A complex of substitutional oxygen on the arsenic site and substitutional sulfur on the arsenic site (OAs–SAs) in zinc-blende gallium monoarsenide (charge +1, spin 1/2, about Cs symmetry, nucleus: As with 4 Ga at 2.44 to 2.48 Å, 2.48 Å from the atom with the most spin, mean of 2 alike) was studied in PBEsol on HSE06 geometries (remark: this charge is never the stable one), where its quadrupole coupling eQVzz/h of ⁷⁵As equals 32.1 MHz and its net spin on the atom (in its Voronoi cell) equals 0.078 electrons.